Simulation summary

According to r²SCAN-D4//ωB97X-D3(BJ), the gas-phase protolysis Ru(CH2CHCH2)2(cod) + CH3OH → Ru(CH2CHCH2)(CH3O)(cod) + CH3CHCH2 (cod: 1,5-cyclooctadiene) (remark: the same calculation in ωB97M-V missed its lab check on activation energies) has an activation enthalpy at 298 K (from separated reactants, singlet path) of 61.5 kJ/mol.
At the r²SCAN+rVV10 level, a surface O atom (bonded to H and Hf, and to Al of the adsorbate; level with the adsorbate-free surface's top heavy atom) beside intact adsorbed Al(NMe2)3 on a-HfO2 functionalized with OH at 6.7 groups/nm² (θ = 0.84 nm⁻²) (remark: one small patch, and a learned potential made the glass; at best metastable, as a reacted form is lower) shows a bond length O-H of 0.96 Å, a bond length O-Hf of 2.21 Å and a bond length O-Al (to the adsorbate) of 1.82 Å.